Calculations on a (110) film of AuZn2Ga (about 7 Å thick, with Hf for the outermost Au) with rMS-RPBEl yield a density of states within about 0.2 eV of the Fermi level of 0.505 states/eV per atom.